DFT results

r2SCAN+rVV10 predicts that an unsupported 8-cation-layer (011) slab cleaved from ferroelectric o-Hf0.5Zr0.5O2 (Pca21) (polar axis c, Hf and Zr in alternate planes, with 1 × (O replaced by N on the positive face and O replaced by F on the negative face) per 37 Å² cell) (remark: the same calculation in HSE06 missed its lab check; the k-mesh can miss a band edge) has a depth of the bulk valence band maximum below the vacuum level of the positive polar face of 6.38 eV and a bulk-based ionization potential (IP) of the negative polar face of 6.55 eV. PBEsol (partly with r2SCAN force constants) + T-matrix and Boltzmann transport gives a La atom occupying an Al lattice site in wurtzite AlN (P63mc) (uncharged defects at 1E20/cm3, mean over crystal directions) (remark: the same calculation in r2SCAN missed its lab check; from a small supercell, whose images affect the defect strongly) a lattice thermal conductivity κ_L at 200 K of 122 W/mK, a lattice thermal conductivity κ_L at 400 K of 82.8 W/mK and a lattice thermal conductivity κ_L at 600 K of 62.4 W/mK.